MgPNS₂ (space group R3̄) | r2SCAN+rVV10 | formation energy: -0.84 eV per atom
Cu₂MgZrS₄ (space group I4̄) | DFT (r2SCAN) | formation energy: -1.11 eV per atom